Computed values

Q: What does WC give for WMo in Cmmm, no. 65 ((001) plane strained biaxially by -3.6%)?
A: The density of states within about 0.2 eV of the Fermi level is 0.561 states/eV per atom, the energy relative to the unstrained cell is 69.74 meV/atom and the mean in-plane stress, positive in tension is -21.17 GPa.

Task: estimate the LDA result for W2S3Se in Pmm2 (remark: doubtful: it includes the strain energy of another functional's geometry).
Answer: formation energy -0.96 eV per atom

Task: estimate the AM05 result for FeCoNi2 in R-3m, no. 166 ((0001) plane strained biaxially by -0.5%).
Answer: magnetic moment 1.33 μB per atom

Task: estimate the AM05 result for NaCl-type sodium iodide ((111) plane strained biaxially by +0.5%).
Answer: electron effective mass 0.27 electron masses

Q: What does revPBE give for layered perovskite distrontium ruthenate (remark: doubtful: it includes the strain energy of another functional's geometry)?
A: The formation energy is -1.93 eV per atom.

Task: estimate the PBEsol result for Sn3Si7 in R3m, no. 160 ((0001) plane strained biaxially by +1.5%).
Answer: strain normal to the (0001) plane -0.669 %

Task: estimate the PBEsol result for tetragonal perovskite SRO in I4/mcm, no. 140 (remark: doubtful: it includes the strain energy of another functional's geometry).
Answer: energy relative to the Cmcm structure -30.36 meV/atom

Task: estimate the PBE result for AlNbO4 (aluminum niobate) in P-4m2, no. 115 (at 4 GPa) (remark: doubtful).
Answer: hole mass (harmonic mean over directions) 1.058 m_e

Task: estimate the rev-vdW-DF2 result for MoSn2S2Se4 in P-3m1, no. 164 (at 3 GPa) (remark: doubtful).
Answer: density of states within about 0.2 eV of the Fermi level 0.214 states/eV per atom

Task: estimate the PBEsol result for SiGe2N4 in P21/m, no. 11 ((001) plane strained biaxially by +1.5%).
Answer: calculated band gap 2.54 eV

Task: estimate the PBE+D3(BJ) result for FeB3N4 in P-6m2, no. 187.
Answer: volume 10.2 Å³ per atom

Q: What does EAM (force field) give for Co3Fe in P-3m1, no. 164?
A: The lowest optical phonon at the zone centre (negative if imaginary) is 84.49 cm⁻¹.

Q: What does r²SCAN give for GaZnInO4 in R3m (remark: doubtful)?
A: The hole mass (harmonic mean over directions) is 1.186 m_e.

Q: What does LDA give for h-BN in P63/mmc (+3% uniaxial strain along [1-100])?
A: The energy relative to the unstrained cell is 19.66 meV/atom and the uniaxial stress, positive in tension is 25.13 GPa.

Task: estimate the HSE06@PBE result for MgZn7S8 in P3m1.
Answer: calculated smallest direct gap 3.321 eV

Q: What does PBE give for Lu5Fe2B2C5 in Cmmm, no. 65?
A: The lattice constant a is 7.794 Å, the lattice constant b is 14.19 Å and the lattice constant c is 3.374 Å.

Task: estimate the LDA result for Ba2TaIrO6 in P4/mmm (+4.5% biaxial strain in the (001) plane).
Answer: volume 13.9 Å³ per atom

Task: estimate the PBE+U result for KLi6VO6 in R-3m, no. 166.
Answer: largest spin moment on one atom 0.000 μB

Q: What does HSE06 give for H2GeMoO6 in R-3, no. 148 (using the H2SnMoO6 cell parameters)?
A: The calculated band gap is 2.33 eV.

Task: estimate the r²SCAN result for AgCu2Ge in Pm, no. 6.
Answer: volume 14.2 Å³ per atom

Task: estimate the PET-OMat-S (machine-learned potential) result for Ru5Rh in C2/m, no. 12.
Answer: volume 13.8 Å³ per atom

Task: estimate the MEAM (force field) result for Mn3Fe9Co4 in Pmmm.
Answer: bulk modulus 186 GPa

Q: What does PBE give for Ce2Al2GeSi in Imm2, no. 44 (uniaxial strain ε = -2% along [001])?
A: The lattice constant a is 4.249 Å, the lattice constant b is 4.271 Å, the lattice constant c is 14.43 Å, the density is 5.515 g/cm³, the mean distance to the nearest neighbour is 2.670 Å and the shortest distance from Al to its first shell of neighbours is 2.400 Å.

Task: estimate the MACE-MPA-0 (machine-learned potential) result for InGa2AlO6 in Cm, no. 8.
Answer: shear modulus (Hill average) 64.21 GPa, Young's modulus (Hill average) 167.3 GPa, Poisson's ratio (Hill average) 0.302, longitudinal speed of sound in a polycrystal 6.478 km/s, transverse speed of sound in a polycrystal 3.447 km/s and elastic Debye temperature 506.7 K

Q: What does PBEsol give for InGa2ScN4 in P3m1, no. 156 (uniaxial strain ε = +0.5% along [0001])?
A: The energy relative to the unstrained cell is 0.214 meV/atom and the uniaxial stress, positive in tension is 1.113 GPa.

Q: What does B3LYP give for ScAl2N3 in Cm?
A: The calculated smallest direct gap is 5.351 eV.

Task: estimate the PBEsol result for YAu2Si2 in I4/mmm, no. 139.
Answer: formation energy -0.65 eV per atom

Q: What does PBEsol give for FeNiB in Fmmm, no. 69 (uniaxial strain ε = +3% along [001])?
A: The magnetic moment is 0.53 μB per atom.

Task: estimate the MS2 result for Hf3V2N5 in R-3m, no. 166 (biaxially strained by +3% in the (0001) plane, cell otherwise fixed).
Answer: density of states within about 0.2 eV of the Fermi level 0.538 states/eV per atom

Task: estimate the PBE result for ZrCoNiSi2 in I-4m2, no. 119.
Answer: volume 13.8 Å³ per atom

Task: estimate the vdW-DF-cx result for Nb2Se5 in I4/mmm, no. 139.
Answer: volume 39.4 Å³ per atom

Q: What does PBE give for Hf2TiCr2Ge3 in Cmcm, no. 63?
A: The calculated gap between filled and empty bands at the mesh's k-points, which can be wider than the band gap (0 if under 0.1 eV) is 0.00 eV.